Computed values

At the rev-vdW-DF2 level, the reaction Ru(acac)2(CO)2(g) + 6 NH3(g) → Ru(s) + 6 HCN(g) + 6 CO(g) + 13 H2(g) (acac: acetylacetonate) (remark: this method missed its lab check, putting depositions too far uphill) shows an electronic energy of reaction of 21.36 eV, a ΔG at 200 °C with each gas at 1 bar of 6.08 eV, a ΔG at 300 °C with each gas at 1 bar of 3.60 eV and a ΔG at 400 °C with each gas at 1 bar of 1.09 eV.
At the RPBE//rev-vdW-DF2 level, the reaction MoOCl4(g) + 1/2 (CH3)3CNH2(g) → Mo(s) + 1/2 CH3CN(g) + CO(g) + 4 HCl(g) (remark: this method missed its lab check, putting depositions too far uphill) shows an electronic energy of reaction of 3.48 eV, a ΔG at 200 °C with each gas at 1 bar of 0.28 eV, a ΔG at 300 °C with each gas at 1 bar of -0.29 eV and a ΔG at 400 °C with each gas at 1 bar of -0.85 eV.
At the r2SCAN+rVV10//rev-vdW-DF2 level, the reaction 2 IrAl(s) + Ir(CH2CHCH2)(CO)3(g) → Al2O3(s) + 3 Ir(s) + 19/4 C(s) + 5/4 CH4(g) (remark: this method missed its lab check, putting depositions too far uphill) shows an electronic energy of reaction of -10.71 eV, a ΔG at 200 °C with each gas at 1 bar of -9.90 eV, a ΔG at 300 °C with each gas at 1 bar of -9.74 eV and a ΔG at 400 °C with each gas at 1 bar of -9.56 eV.
According to rev-vdW-DF2, the reaction TiF4(g) + 4 SiH4(g) → TiSi2(s) + 2 SiF2(g) + 8 H2(g), per TiF4 consumed (remark: this method missed its lab check, putting depositions too far uphill) has an electronic energy of reaction of 1.43 eV, a ΔG at 200 °C with each gas at 1 bar of -1.61 eV, a ΔG at 300 °C with each gas at 1 bar of -2.18 eV and a ΔG at 400 °C with each gas at 1 bar of -2.77 eV.
According to r2SCAN+rVV10//rev-vdW-DF2, the reaction 2 Ta(CH3)3Cl2(g) + 26/7 [AlH(CH3)2]2(g) → Ta2Al(s) + 17/7 Al(CH3)3(g) + 43/14 Al(CH3)2Cl(g) + 13/14 AlH(CH3)Cl(g) + 13/2 CH4(g) (remark: this method missed its lab check, putting depositions too far uphill) has an electronic energy of reaction of -4.48 eV, a ΔG at 200 °C with each gas at 1 bar of -8.79 eV, a ΔG at 300 °C with each gas at 1 bar of -9.72 eV and a ΔG at 400 °C with each gas at 1 bar of -10.64 eV.
At the RPBE//rev-vdW-DF2 level, the reaction 6 TiAl(s) + Ti(CH3)Cl3(g) → 3 TiAl2(s) + 3/2 TiCl2(s) + 3/2 TiH2(s) + TiC(s) (remark: this method missed its lab check, putting depositions too far uphill) shows an electronic energy of reaction of -1.84 eV, a ΔG at 200 °C with each gas at 1 bar of -0.49 eV, a ΔG at 300 °C with each gas at 1 bar of -0.18 eV and a ΔG at 400 °C with each gas at 1 bar of 0.12 eV.
According to rev-vdW-DF2, the reaction 2 Ir(EtCp)(cod)(g) + 9 Al(CH3)3(g) → Ir2Al9(s) + 57/2 C2H4(g) + 9/2 H2(g) (cod: 1,5-cyclooctadiene) (remark: this method missed its lab check, putting depositions too far uphill) has an electronic energy of reaction of 12.51 eV, a ΔG at 200 °C with each gas at 1 bar of -2.59 eV, a ΔG at 300 °C with each gas at 1 bar of -5.43 eV and a ΔG at 400 °C with each gas at 1 bar of -8.22 eV.
At the RPBE//rev-vdW-DF2 level, the reaction 27 Mo(s) + Mo(PhMe)2(g) → 14 Mo2C(s) + 8 H2(g) (remark: this method missed its lab check, putting depositions too far uphill) shows an electronic energy of reaction of -4.79 eV, a ΔG at 200 °C with each gas at 1 bar of -10.72 eV, a ΔG at 300 °C with each gas at 1 bar of -11.52 eV and a ΔG at 400 °C with each gas at 1 bar of -12.36 eV.
According to rev-vdW-DF2, the reaction Rh(acac)3(g) + AlCl3(g) + 12 H2(g) → RhAl(s) + 15/2 C2H4(g) + 3 HCl(g) + 6 H2O(g) (acac: acetylacetonate) (remark: this method missed its lab check, putting depositions too far uphill) has an electronic energy of reaction of 1.81 eV, a ΔG at 200 °C with each gas at 1 bar of -0.32 eV, a ΔG at 300 °C with each gas at 1 bar of -1.02 eV and a ΔG at 400 °C with each gas at 1 bar of -1.67 eV.
According to RPBE//rev-vdW-DF2, the reaction ScCp3(g) + 3 Al(CH3)3(g) → Al3Sc(s) + 24/5 CpH(g) + 33/5 H2(g) (remark: this method missed its lab check, putting depositions too far uphill) has an electronic energy of reaction of 6.05 eV, a ΔG at 200 °C with each gas at 1 bar of 1.52 eV, a ΔG at 300 °C with each gas at 1 bar of 0.80 eV and a ΔG at 400 °C with each gas at 1 bar of 0.09 eV.
At the r2SCAN+rVV10//rev-vdW-DF2 level, the reaction TaCp(CO)4(g) + 2/3 Si3H8(g) → TaSi2(s) + 5/2 C2H4(g) + 4 CO(g) + 1/6 H2(g) (remark: this method missed its lab check, putting depositions too far uphill) shows an electronic energy of reaction of 2.07 eV, a ΔG at 200 °C with each gas at 1 bar of -1.26 eV, a ΔG at 300 °C with each gas at 1 bar of -1.95 eV and a ΔG at 400 °C with each gas at 1 bar of -2.63 eV.
According to optB88-vdW//rev-vdW-DF2, the reaction TiBr4(g) + 3 Al(CH3)3(g) → Al3Ti(s) + 5/2 C2H6(g) + 4 CH3Br(g) (remark: this method missed its lab check, putting depositions too far uphill) has an electronic energy of reaction of 2.79 eV, a ΔG at 200 °C with each gas at 1 bar of 2.51 eV, a ΔG at 300 °C with each gas at 1 bar of 2.40 eV and a ΔG at 400 °C with each gas at 1 bar of 2.31 eV.
According to RPBE//rev-vdW-DF2, the reaction 3 Ir(C2H4)2Cp(g) + 5 SiH3CH3(g) → Ir3Si5(s) + 3 CpH(g) + 17/2 C2H4(g) + 17/2 H2(g) (remark: this method missed its lab check, putting depositions too far uphill) has an electronic energy of reaction of -1.39 eV, a ΔG at 200 °C with each gas at 1 bar of -9.54 eV, a ΔG at 300 °C with each gas at 1 bar of -11.05 eV and a ΔG at 400 °C with each gas at 1 bar of -12.56 eV.
According to r2SCAN+rVV10//rev-vdW-DF2, the reaction 3/2 RuSi(s) + Ru(dmbd)(CO)3(g) → 3/2 SiO2(s) + 5/2 Ru(s) + 13/2 C(s) + 5/2 CH4(g) (dmbd: 2,3-dimethylbutadiene) (remark: this method missed its lab check, putting depositions too far uphill) has an electronic energy of reaction of -9.41 eV, a ΔG at 200 °C with each gas at 1 bar of -9.59 eV, a ΔG at 300 °C with each gas at 1 bar of -9.62 eV and a ΔG at 400 °C with each gas at 1 bar of -9.63 eV.
At the r2SCAN+rVV10//rev-vdW-DF2 level, the reaction CoCp2(g) + 13/4 Al(C2H5)3(g) → CoAl(s) + 9/4 Al(C2H5)2Cp(g) + 11/8 C2H4(g) + 13/4 C2H6(g) (remark: this method missed its lab check, putting depositions too far uphill) shows an electronic energy of reaction of -2.80 eV, a ΔG at 200 °C with each gas at 1 bar of -4.07 eV, a ΔG at 300 °C with each gas at 1 bar of -4.34 eV and a ΔG at 400 °C with each gas at 1 bar of -4.59 eV.
At the RPBE//rev-vdW-DF2 level, Ni(PF3)4(g) + 6 SiH2Cl2(g) → NiSi2(s) + 4 SiHCl3(g) + 4 PF3(g) + 4 H2(g) (remark: this method missed its lab check, putting depositions too far uphill) shows an electronic energy of reaction of 0.48 eV, a ΔG at 200 °C with each gas at 1 bar of -2.86 eV, a ΔG at 300 °C with each gas at 1 bar of -3.46 eV and a ΔG at 400 °C with each gas at 1 bar of -4.07 eV.
According to RPBE//rev-vdW-DF2, the reaction of gaseous MoF5 with 13/12 Si3H8(g) to give solid MoSi2, 5/4 SiF4(g) and 13/3 H2(g) (remark: this method missed its lab check, putting depositions too far uphill) has an electronic energy of reaction of -6.73 eV, a ΔG at 200 °C with each gas at 1 bar of -8.13 eV, a ΔG at 300 °C with each gas at 1 bar of -8.39 eV and a ΔG at 400 °C with each gas at 1 bar of -8.66 eV.
According to RPBE//rev-vdW-DF2, the reaction Ir(acac)(CO)2(g) + 1/2 chd(g) → Ir(s) + Hacac(g) + 1/2 C6H6(g) + 2 CO(g) (Hacac: acetylacetone (enol), acac: acetylacetonate, chd: 1,3-cyclohexadiene) (remark: this method missed its lab check, putting depositions too far uphill) has an electronic energy of reaction of 1.05 eV, a ΔG at 200 °C with each gas at 1 bar of -0.51 eV, a ΔG at 300 °C with each gas at 1 bar of -0.80 eV and a ΔG at 400 °C with each gas at 1 bar of -1.08 eV.
According to RPBE//rev-vdW-DF2, the reaction 11 Al(C2H5)3(g) + RuF5(g) → RuAl6(s) + 5 Al(C2H5)2F(g) + 23/2 C2H4(g) + 23/2 C2H6(g) (remark: this method missed its lab check, putting depositions too far uphill) has an electronic energy of reaction of -13.88 eV, a ΔG at 200 °C with each gas at 1 bar of -23.87 eV, a ΔG at 300 °C with each gas at 1 bar of -25.85 eV and a ΔG at 400 °C with each gas at 1 bar of -27.75 eV.
At the optB88-vdW//rev-vdW-DF2 level, the reaction Co(Me-amd)2(g) + Si2H6(g) → CoSi2(s) + HMe-amd(g) + CH3NCNCH3(g) + 1/2 C2H4(g) + 3 H2(g) (HMe-amd: N,N'-dimethylacetamidine, Me-amd: N,N'-dimethylacetamidinate) (remark: this method missed its lab check, putting depositions too far uphill) shows an electronic energy of reaction of -1.11 eV, a ΔG at 200 °C with each gas at 1 bar of -3.18 eV, a ΔG at 300 °C with each gas at 1 bar of -3.58 eV and a ΔG at 400 °C with each gas at 1 bar of -3.98 eV.
At the r2SCAN+rVV10//rev-vdW-DF2 level, the reaction 2 NiCp2(g) + 3/2 SiH3Cl(g) → Ni2Si(s) + 4 CpH(g) + 1/2 SiHCl3(g) (remark: this method missed its lab check, putting depositions too far uphill) shows an electronic energy of reaction of -2.95 eV, a ΔG at 200 °C with each gas at 1 bar of -3.39 eV, a ΔG at 300 °C with each gas at 1 bar of -3.53 eV and a ΔG at 400 °C with each gas at 1 bar of -3.65 eV.
According to rev-vdW-DF2, the reaction Rh(CH2CHCHCH2)Cp(g) + 1/4 CH3CH2OH(g) → Rh(s) + CpH(g) + CH2CHCHCH2(g) + 1/4 CH2CO(g) (remark: this method missed its lab check, putting depositions too far uphill) has an electronic energy of reaction of 0.42 eV, a ΔG at 200 °C with each gas at 1 bar of -0.54 eV, a ΔG at 300 °C with each gas at 1 bar of -0.72 eV and a ΔG at 400 °C with each gas at 1 bar of -0.90 eV.
At the RPBE//rev-vdW-DF2 level, the reaction CoCl2(g) + H2O(g) → Co(s) + 1/2 O2(g) + 2 HCl(g) (remark: this method missed its lab check, putting depositions too far uphill) shows an electronic energy of reaction of 1.43 eV, a ΔG at 200 °C with each gas at 1 bar of 1.16 eV, a ΔG at 300 °C with each gas at 1 bar of 1.14 eV and a ΔG at 400 °C with each gas at 1 bar of 1.12 eV.
At the RPBE//rev-vdW-DF2 level, the reaction 1.321 MoSi2(s) + MoF5(g) → 0.4643 Mo5Si3(s) + 5/4 SiF4(g) (remark: this method missed its lab check, putting depositions too far uphill) shows an electronic energy of reaction of -4.70 eV, a ΔG at 200 °C with each gas at 1 bar of -4.63 eV, a ΔG at 300 °C with each gas at 1 bar of -4.62 eV and a ΔG at 400 °C with each gas at 1 bar of -4.61 eV.
According to optB88-vdW//rev-vdW-DF2, the reaction 13/6 NbSi2(s) + Nb(CH3O)5(g) → 5/2 SiO2(s) + 19/6 NbC(s) + 11/6 SiC(s) + 15/2 H2(g) (remark: this method missed its lab check, putting depositions too far uphill) has an electronic energy of reaction of -9.57 eV, a ΔG at 200 °C with each gas at 1 bar of -13.88 eV, a ΔG at 300 °C with each gas at 1 bar of -14.44 eV and a ΔG at 400 °C with each gas at 1 bar of -15.02 eV.
According to rev-vdW-DF2, the reaction Pt(CH3)2(CO)2(g) + SiH3N(CH3)2(g) → PtSi(s) + CH3NCH2(g) + 2 CO(g) + 2 H2(g) + 2 CH3(g) (remark: this method missed its lab check, putting depositions too far uphill) has an electronic energy of reaction of 4.12 eV, a ΔG at 200 °C with each gas at 1 bar of 0.44 eV, a ΔG at 300 °C with each gas at 1 bar of -0.22 eV and a ΔG at 400 °C with each gas at 1 bar of -0.87 eV.
According to rev-vdW-DF2, the reaction IrH(PF3)4(g) + SiH2Cl2(g) → IrSi(s) + 4 PF3(g) + 1/2 H2(g) + 2 HCl(g) (remark: this method missed its lab check, putting depositions too far uphill) has an electronic energy of reaction of 2.07 eV, a ΔG at 200 °C with each gas at 1 bar of -1.42 eV, a ΔG at 300 °C with each gas at 1 bar of -2.07 eV and a ΔG at 400 °C with each gas at 1 bar of -2.72 eV.
At the optB88-vdW//rev-vdW-DF2 level, the reaction 7/3 Al3Sc(s) + Al(C2H5)3(g) → 2 Al4C3(s) + 7/3 ScH2(s) + 31/6 H2(g) (remark: this method missed its lab check, putting depositions too far uphill) shows an electronic energy of reaction of -2.59 eV, a ΔG at 200 °C with each gas at 1 bar of -5.52 eV, a ΔG at 300 °C with each gas at 1 bar of -5.81 eV and a ΔG at 400 °C with each gas at 1 bar of -6.12 eV.
At the RPBE//rev-vdW-DF2 level, the reaction TaF5(g) + 5/3 NH3(g) → TaN(s) + 1/3 N2(g) + 5 HF(g) (remark: this method missed its lab check, putting depositions too far uphill) shows an electronic energy of reaction of 4.63 eV, a ΔG at 200 °C with each gas at 1 bar of 2.93 eV, a ΔG at 300 °C with each gas at 1 bar of 2.61 eV and a ΔG at 400 °C with each gas at 1 bar of 2.29 eV.
At the r2SCAN+rVV10//rev-vdW-DF2 level, the reaction Ru(Me-amd)2(CO)2(g) + 2 [Al(CH3)2Cl]2(g) → RuAl2(s) + 2 Al(CH3)Cl2(g) + 2 CH3CHNCH3(g) + CH2NH(g) + HCN(g) + 2 CO(g) + 6 CH3(g) (Me-amd: N,N'-dimethylacetamidinate) (remark: this method missed its lab check, putting depositions too far uphill) shows an electronic energy of reaction of 15.98 eV, a ΔG at 200 °C with each gas at 1 bar of 7.12 eV, a ΔG at 300 °C with each gas at 1 bar of 5.50 eV and a ΔG at 400 °C with each gas at 1 bar of 3.90 eV.
According to r2SCAN+rVV10//rev-vdW-DF2, the reaction RuH2(PF3)4(g) + SiH3CH3(g) → RuSi(s) + 4 PF3(g) + 2 H2(g) + CH4(g) (remark: this method missed its lab check, putting depositions too far uphill) has an electronic energy of reaction of 1.43 eV, a ΔG at 200 °C with each gas at 1 bar of -2.17 eV, a ΔG at 300 °C with each gas at 1 bar of -2.86 eV and a ΔG at 400 °C with each gas at 1 bar of -3.53 eV.
According to r2SCAN+rVV10//rev-vdW-DF2, the reaction 3 Rh(acac)(CO)2(g) + 2 Si2H6(g) → Rh3Si4(s) + 3 CH3CCH(g) + 3 CH2CO(g) + 6 CO(g) + 9/2 H2(g) + 3 H2O(g) (acac: acetylacetonate) (remark: this method missed its lab check, putting depositions too far uphill) has an electronic energy of reaction of 8.15 eV, a ΔG at 200 °C with each gas at 1 bar of -2.61 eV, a ΔG at 300 °C with each gas at 1 bar of -4.65 eV and a ΔG at 400 °C with each gas at 1 bar of -6.67 eV.